DFT results

When a Si dangling bond (backed by three O) near the interface of SiO2 on Si(001) (model 4) (3.3 Å into the amorphous SiO2 from interface 1, total charge 0, reaction: Si• + HF → Si-F + H) is calculated with r2SCAN meta-GGA (remark: one path at one site in one model; the released atom ends up bonded, not free; the reactants have a lower arrangement; not checked against measurements), the forward barrier is 0.58 eV.
We ran r2SCAN+rVV10 on a surface Si atom (bonded to 3 N, and to C of the adsorbate; 0.2 Å below the adsorbate-free surface's top heavy atom; one of 2 alike) beside reacted MgCp2 (split into C5H5Mg (on N and Si) and C5H5 (on Si)) on bare β-Si3N4(0001) (coverage 0.67 per nm²) (remark: the surface is metastable, as it has a lower form; other products may be lower) and found that its shortest bond length Si-N is 1.69 Å, its longest bond length Si-N is 1.79 Å and its bond length Si-C (to the adsorbate) is 1.92 Å.